Simulation summary

1. Al2IrHf (Cmcm), (0 1 0) facet, 4.8 Å thick film: hybrid DFT (HSE06) calculated electronic band gap 0.0 eV
2. ordered Sn0.5Ge0.5SeTe (P1): DFT (LDA) (remark: doubtful: it includes the strain energy of another functional's geometry) GeSeTe–SnSeTe mixing energy (C2 endmembers as reference) 14.60 meV atom⁻¹
3. Al6P3As2Sb (Pm), Pb substituting for Al (site 6 of 6), 1 in 12: PBEsol+D3(BJ) (remark: doubtful) net spin magnetic moment per cell 0.333 μB, largest on-site spin moment 0.066 μB
4. Mg2CrCo3S8 (R-3m), neutral Cr-on-Co antisite, 28-atom cell: DFT (LDA) (remark: not the ground state) net spin magnetic moment per cell 9 μB, largest on-site spin moment 3.134 μB
5. Pt2GeSi2 (P21/m), (0 1 0) facet, 7.2 Å thick film: hybrid DFT (HSE06) calculated electronic band gap 0.0 eV
6. AlZr3C (Cmcm), neutral C self-interstitial, relative to the pure elements, supercell of 30 atoms: MACE-MPA-0 (machine-learned potential) defect formation energy 0.1 eV
7. ordered GeSb2S0.5Te3.5 (Cm), neutral Sb on the Ge site (6-fold site), relative to the pure elements, supercell of 42 atoms: hybrid DFT (HSE06) (remark: doubtful: it includes the strain energy of another functional's geometry) defect formation energy 0.2 eV
8. Pd12Hf3Mg (P4/mmm), neutral Mg on the Hf site (site 2 of 2), 32-atom host supercell: DFT (PBEsol) average DOS within approximately ±0.4 eV of the Fermi level 0.544 states/eV per atom
9. Sn2HfSiO6 (R3), sheet, 4 layers: hybrid DFT (HSE06) (remark: doubtful) E_vac − E_VBM 4.9 eV
10. Ti2FeSi2 (C2/m), (0 1 0) facet, 3.7 Å thick film: DFT (PBEsol) work function Φ 4.6 eV
11. ordered SnS1.25Se0.25Te0.5 (Pm), As substituting for S (site 5 of 5), substitution level 1/10: optPBE-vdW average DOS within approximately ±0.4 eV of the Fermi level 0.244 states/eV per atom
12. FeUSi (Pnma), (0 1 0) facet, 3.8 Å thick film: DFT (LDA) work function Φ 4.5 eV
13. Ni4CoO8 (C2/m), Pt substituting for Ni (site 3 of 3), substitution level 1/8: DFT (PBEsol) (remark: doubtful: the cell isn't fully relaxed) substitution energy E_sub 1.4 eV
14. Ru3Rh5 (Pmm2): DFT (PBEsol) average DOS within approximately ±0.4 eV of the Fermi level 1.196 states/eV per atom
15. Ga2Co2Sr (I4/mmm), (1 0 0) facet, 8.3 Å thick film: DFT (r2SCAN) largest on-site spin moment 1.677 μB
16. Y2PdAs2 (P63mc), Ni substituting for Pd, 1 in 8: r2SCAN-L (remark: doubtful: it includes the strain energy of another functional's geometry) substitution energy E_sub 0.2 eV